First-principles data

Q: What does DFT (r2SCAN) give for Co7Ge in Im-3m?
A: The energy of formation is -0.01 eV per atom.

Q: What does r²SCAN+rVV10 give for SnAlGaMgAs$_{4}$ in I$\bar{4}$, #82?
A: The energy of formation is -0.44 eV per atom.

Task: estimate the DFT (r2SCAN) result for Ni$_{2}$MoSi$_{2}$ in P2$_{1}$/m, #11.
Answer: energy of formation -0.43 eV per atom

Task: estimate the DFT (r2SCAN) result for Co$_{3}$B$_{2}$ in Pnma, #62.
Answer: energy of formation -0.09 eV per atom

Q: What does DFT (r2SCAN) give for AlBe$_{2}$Ge$_{2}$N$_{5}$ in P2$_{1}$, #4?
A: The energy of formation is -0.92 eV per atom.

Task: estimate the r²SCAN+U result for AgCo2O4 in Pbcm.
Answer: energy of formation -0.89 eV per atom

Task: estimate the DFT (r2SCAN) result for Cu$_{2}$Ba$_{3}$O$_{5}$ in Immm, #71.
Answer: energy of formation -2.03 eV per atom

Q: What does DFT (r2SCAN) give for Sn$_{2}$Fe$_{4}$NbTi in P4/mmm, #123?
A: The energy of formation is -0.08 eV per atom.

Q: What does DFT (r2SCAN) give for RuAu$_{2}$O$_{6}$ in P$\bar{4}$n2, #118?
A: The energy of formation is -0.40 eV per atom.

Task: estimate the r²SCAN+U+rVV10 result for Ni$_{3}$BiO$_{6}$ in Pc, #7.
Answer: energy of formation -1.06 eV per atom

Q: What does r²SCAN+rVV10 give for ZrSe4 in C2/c?
A: The energy of formation is -0.91 eV per atom.

Task: estimate the DFT (r2SCAN) result for La$_{3}$BaAs$_{3}$S in Cmcm, #63.
Answer: energy of formation -1.93 eV per atom